First-principles data

Te$_2$O$_5$ (P2$_1$, #4)
functional: PBE
heat of formation: -0.87 eV/atom

TiMoAs$_4$ (Cm, #8)
functional: PBE
mass density: 7.03 g/cm^3
energy above the lowest-energy combination of other phases: -17 meV/atom
cohesive energy per atom: 4.37 eV/atom
density of states at the Fermi level: 0.09 per eV per atom